Computed values

Nb3B2As (space group P63/mmc)
functional: r2SCAN meta-GGA
density of states at the Fermi level: 0.22 per eV per atom

Sr2AuZn3 (space group Fmmm)
functional: r2SCAN meta-GGA
mean net atomic charge of Sr from Bader analysis: 1.38 e
mean net atomic charge of Au from Bader analysis: -1.30 e
mean net atomic charge of Zn from Bader analysis: -0.48 e